DFT results

We ran DFT (r2SCAN) on a Zn atom (neighbours O at 1.89, 1.92 and 2.05 Å; nearest metal Ga at 2.87 Å; 2.05 Å from the defect) at an O vacancy with one H 2.5 Å away (charge 0; as H on metal; the missing O was bonded to 1 In, 1 Ga and 2 Zn; the metals nearest to the vacant site are Ga at 1.8 Å, Zn at 2.1 Å, In at 2.4 Å, Zn at 2.5 Å and Ga at 3.3 Å) in a-InGaZnO (In:Ga:Zn = 1:1:4) (remark: not checked against measurements; a learned potential made the glass; the isotropic part lacks core polarization; this form is never the stable one in HSE06) and found that its isotropic part of the ⁶⁷Zn hyperfine interaction is 55.7 MHz, its ⁶⁷Zn HFC tensor principal value of least magnitude is 46.3 MHz, its ⁶⁷Zn hyperfine principal value (intermediate in magnitude) is 50.9 MHz and its principal value of A(⁶⁷Zn) with the largest magnitude is 70.0 MHz.